{"formula": "PbS₂", "sg": "P4/nmm, #129", "xc": "WC", "mean density of states in a window of roughly ±0.2 eV centred on E_F [states/eV per atom]": 0.616}
{"formula": "VCr₇", "sg": "I4/mmm, #139", "xc": "HISS", "mean density of states in a window of roughly ±0.2 eV centred on E_F [states/eV per atom]": 0.407}
{"formula": "Nb₃MoRu₂", "sg": "P4/mmm, #123", "case": "+1.5% uniaxial strain along [001], other dimensions held", "xc": "WC", "remark": "doubtful: the k-mesh, or the interpolation on it, may be too coarse", "mean density of states in a window of roughly ±0.2 eV centred on E_F [states/eV per atom]": 0.813}
{"formula": "Ti₂Zr₂O", "sg": "P4/mmm, #123", "xc": "WC", "mean density of states in a window of roughly ±0.2 eV centred on E_F [states/eV per atom]": 1.119}